bare Mo(110), band of the in-plane vibration of H bonded to three Mo (mixed with the up-and-down vibration of H bonded to three Mo; the lower in wavenumber of 2 such; one mode per cell) at the reacting site after the step Et* → CH2=CH2* + H* (earlier: Et is adsorbed alone), 1.1 nm² cell; rev-vdW-DF2 (remark: not checked against measurements; the product may have lower forms); per-cell infrared absorption intensity for light polarized normal to the surface 0.2 km/mol
bond-breaking step O3* → O2* + O* on chlorine-precovered ruthenium (0001), 5.9 Cl nm⁻², slab cell with a surface area of 1.02 nm²; RPBE//rev-vdW-DF2 (remark: an adsorbed state may be short-lived; it may split as it lands; no saddle, as the path falls straight to the products; the top lies below the separated reactants or products); activation energy along the proposed path, from the adsorbed reactant -0.01 eV
the product complex of the gas-phase ligand exchange HfH2(CH3O)2 + SiH4 → HfH3(CH3O) + SiH3OCH3, singlet; PBE0-D3(BJ)//ωB97X-D3(BJ) (remark: not checked against measurements); enthalpy relative to the separated reactants at 298 K 37.2 kJ/mol
amorphous SiO2 with 4.1 F atoms/nm², N atom (bonded to H and 2 C, and to Si of the surface) of intact adsorbed HNMe2, at a coverage of 0.69/nm²; r2SCAN ΔSCF on r2SCAN+rVV10 geometries (remark: its lab check passed, but had no case like this; one small patch, and a learned potential made the glass; the surface is metastable, as it has a lower form); binding energy Eb of the nitrogen 1s level with respect to the vacuum level of the surface without adsorbates (calibrated to one measured line) 406.94 eV
4H-silicon carbide (#186), C self-interstitial next to a P dopant on a C site (C(i)–P(C)), at a hexagonal (h) C lattice site, total spin moment 0 μB in the +3 charge state and 1 μB in the +2 charge state, a metastable rather than ground state in the +2 charge state; HSE (remark: it has rearranged away from the named sites; the pair isn't bound at some charges); ΔQ in the one-dimensional configuration coordinate diagram (+3/+2) 1.48 amu^½ Å; maximum atomic displacement between charge states +3 and +2 0.20 Å
TiRu (#221), fluorine trapped by the titanium vacancy; PBEsol on rescaled r2SCAN geometries (remark: not checked against measurements); common logarithm of the vacancy content per matrix atom that puts half of the F in F–vacancy complexes at 100 °C -33.0; common logarithm of the vacancy content per matrix atom that puts half of the F in F–vacancy complexes at 400 °C -18.6; common logarithm of the vacancy content per matrix atom that puts half of the F in F–vacancy complexes at 800 °C -12.0
β-Si3N4 (0001) with surface densities of 6.0 nm⁻² for OH and 6.0 nm⁻² for NH, N atom (in C11H24HfN3; bonded to H, 2 C and Hf) of reacted HfCp(NMe2)3 (turned into C11H24HfN3 (with H from the slab, on O)), at a coverage of 0.67/nm²; r2SCAN on r2SCAN+rVV10 geometries (remark: the surface is metastable, as it has a lower form; other products may be lower); N Bader charge (ground state) -1.21 e; Bader atomic charge q(N) in the core-hole final state, hole charge counted -1.21 e; adsorbate Bader electron gain in the core-hole state (overstates charge transfer) 0.08
HfO2(-111) (monoclinic, hydroxylated, terminal OH 2.3/nm², bridging OH 2.3/nm²), band of the Ta-Cl stretch of Cl bonded to Hf and Ta (mixed with the Ta-Cl stretch of Cl bonded to Ta; one mode per cell) at the reacting site after the step O-H* + TaCl5 → O-TaCl4* + HCl, 1.3 nm² per periodic cell; r2SCAN+rVV10 (remark: the product may have lower forms); mean length of the bonds involved in the stretch 2.438 Å; bond-projected interatomic force constant in Cartesian coordinates 6.5 eV/Å²
W(100) surface carrying 20.0 adsorbed fluorine atoms per nm², with no termination before adsorption, reaction HF(g) → F(surface) + 1/2 H2(g), 0.80 nm² slab cell; rev-vdW-DF2//r2SCAN+rVV10 (remark: r2SCAN+rVV10 missed its lab check; a rebuilt layer, which a real surface needn't reach; r2SCAN+rVV10's magnetism here may be an artefact); average reaction energy from zero to this coverage -1.11 eV
Σ9 (221) symmetric tilt grain boundary about the [1-10] axis in CsCl-type NiAl with W in place of Ni, 1.35 at/nm² of solute; RPBE (remark: not checked against measurements; a lower structure may exist); segregation energy at the most favorable site relative to the corresponding bulk NiAl site, negative if segregating -0.64 eV
a-Si2N2O (1.7 NH2 nm⁻², 3.4 OH nm⁻², 3.4 NH nm⁻²), etch step (*NH)2(*O)Si(OH) + H2O(g) + H2O(g) → (*NH)2Si(OH)2 + *OH + H2O(g) (H2O breaking the Si-O back bond, with a second H2O as the proton's relay), Si center, neighbors before reaction O (1.62 Å), O (1.66 Å), N (1.70 Å) and N (1.73 Å), scission of the 1.66 Å bond, 1.18 nm² cell; r2SCAN+rVV10 (remark: its edge-sharing tetrahedra may be unusually reactive; one patch of a glass that a learned potential made; one site of one small amorphous model; the surface is metastable, as it has a lower form); theoretical Eg (thin slab with surface states, after the step, any gaseous product desorbed) 4.39 eV
single Cu adatom on 1L-WS2; transition-state theory on r2SCAN+rVV10 (remark: this method missed its lab check on barriers); Γ_hop per path in the easiest direction at 25 °C 2.5e+08 s⁻¹; Γ_hop per path in the easiest direction at 100 °C 1.8e+09 s⁻¹; Γ_hop per path in the easiest direction at 250 °C 1.7e+10 s⁻¹; Γ_hop per path in the easiest direction at 400 °C 5.9e+10 s⁻¹
the aqueous oxidation of the Si-H bond of Si(CH3)3-H (a cluster model of hydrogen-rich SiC or SiCO) by HO2⁻, 3 further explicit waters, etchant at 1 mol/L, a second alternative to the lowest path found, multistep oxidation; ωB97M-V/C-PCM//B3LYP-D4 (remark: this method missed its lab check); Gibbs free energy of activation ΔG‡ at 25 °C for the greatest climb from the reactants or any previously reached minimum 111.9 kJ/mol
reaction Si3H8* → SiH3SiH2* + SiH3* on Si-terminated MnP-type RhSi(011) (axes b < a < c) precovered with 10.1 F per nm², slab cell with a surface area of 1.58 nm²; optB88-vdW//rev-vdW-DF2 (remark: the same calculation in rev-vdW-DF2 missed its lab check on clean surfaces' barriers; the surface itself rearranges; the layer rearranges into a lower form than its reference; the layer has a lower arrangement that the search missed; counts from the reactant's rearranged layer; the top may be too high, as its layer is in a higher form than the reactant's; may include a further rebuilding of the surface; only an estimate, as no saddle converged); forward barrier Ea,fwd, referenced to the adsorbed reactant 1.62 eV
bare AlN(10-10), band of the Al-O stretch of O bonded to Al and Mo (mixed with the Mo-O stretch of O bonded to Al and Mo; one mode per cell) at the reacting site after the step MoO2Cl2 → MoO2Cl* + Cl*, 0.9 nm² per periodic cell; r2SCAN+rVV10 (remark: not checked against measurements; the product may have lower forms); per-cell infrared absorption intensity for light polarized normal to the surface 12 km/mol
SiH2I2 on Ni/Si-terminated NiSi(111) in the presence of preadsorbed CO (8.6 × 10¹⁴ cm⁻²), slab cell with a surface area of 1.16 nm²; r2SCAN+rVV10//rev-vdW-DF2 (remark: the same calculation in rev-vdW-DF2 missed its lab check on clean surfaces; the surface itself rearranges; it may split as it lands; an adsorbed state may be short-lived; the clean surface was searched harder than the layer; it binds differently on the clean surface); change in adsorption energy relative to the clean surface (positive = weaker binding) 0.25 eV
germanium nitride (#176), β-Si3N4 type, [0001] tension, other stress components relaxed; r²SCAN; σ_true at 1% tensile strain 3.82 GPa; σ_true at 2.5% tensile strain 9.21 GPa; σ_true at 5% tensile strain 17.1 GPa; σ_true at 7.5% tensile strain 23.6 GPa; σ_true at 10% tensile strain 28.9 GPa; σ_true at 12.5% tensile strain 32.9 GPa
rutile germanium dioxide, Cd dopant on a Ge site (CdGe), charge -1, spin 1/2, about D2h symmetry, nucleus: Ge with 6 O at 1.87 to 1.91 Å, 5.76 Å from the atom with the most spin, mean of 2 alike; PBEsol on HSE06 geometries; net spin within the atom's Voronoi cell 0.000 electrons
heavily cadmium-doped InAlP2 (P-4m2) with 12.5% aluminum-site substitution (1.4×10²¹ cm⁻³), non-SOC calculation, ordered alloy host at its undoped r2SCAN lattice constants, periodic neutral impurity array; HSE06 on r2SCAN geometries (remark: not checked against measurements); conduction valley energy at k = 0.21·Z (from Γ) relative to the CBM in the undoped host 0.135 eV; change in the conduction valley energy at 0.21 of the Γ→Z path relative to the band edge due to doping -0.029 eV; separation of the R conduction valley above the conduction band edge in the pristine host 0.323 eV; doping-induced change in the R conduction-valley energy relative to the CBM -0.051 eV
lone Cu adatom on the Pd-alloyed Al(111) surface, with Pd in 25% of top-layer sites; transition-state theory on r2SCAN+rVV10 (remark: not checked against measurements; the adatom is metastable, as it's lower once it enters or rearranges the surface; the adatom is partly embedded, or the surface buckles under it; probably depends on the cell's size; the added element's arrangement is assumed); Γ_hop per path in the easiest direction at 25 °C 31000 s⁻¹; Γ_hop per path in the easiest direction at 100 °C 1.4e+06 s⁻¹; Γ_hop per path in the easiest direction at 250 °C 1e+08 s⁻¹; Γ_hop per path in the easiest direction at 400 °C 1.1e+09 s⁻¹
conversion of adsorbed CH3CH2OH and adsorbed fluorine into adsorbed CH3CH2O and adsorbed HF on Pt(111); harmonic transition-state theory on RPBE//rev-vdW-DF2 (remark: a lower minimum lies just before the saddle); 200 °C forward rate constant per site at unit coverages, log10(k/s⁻¹) 12.5; 300 °C forward rate constant per site at unit coverages, log10(k/s⁻¹) 12.3; 400 °C forward rate constant per site at unit coverages, log10(k/s⁻¹) 12.2
clean Si0.75Ge0.25(001) with the 2×1 reconstruction, band of the symmetric Si-Cl stretch of Cl bonded to Si (mixed with the Si-Si stretch of SiH bonded to two Cl and Si; one mode per cell) at the reacting site after the step SiH2Cl2(g) → SiHCl2* + H* (at the two atoms of one dimer (bare Si and bare Si)), 2.4 nm² per periodic cell; r2SCAN+rVV10 (remark: the product may have lower forms); participation of the named motion in the band 60 %
rutile SnO2 (P42/mnm), Bi on Sn's site, charge 0, spin 1/2, about D2h symmetry, nucleus: O with 2 Sn at 2.04 Å and 1 Bi at 2.16 Å, 2.16 Å from the atom with the most spin, mean of 2 alike; PBEsol on HSE06 geometries; ¹⁷O Fermi contact term -69.1 MHz; A_dip(¹⁷O) (A∥ = A_iso + 2A_dip) -11.3 MHz; ¹⁷O quadrupolar coupling constant CQ 6.55 MHz; net spin within the atom's Voronoi cell 0.076 electrons
AbC/CbA-stacked HfSSe over HfSe2 (S, Hf and Se planes from the bottom up), anion positions in capital letters, lowest plane first, strained to remove the lattice mismatch; HSE06-D3(BJ) on r2SCAN+rVV10 geometries (remark: not checked against measurements; sensitive to the layer spacing, which this method didn't relax); total energy relative to the AbC AcB stacking 105.25 meV per unit cell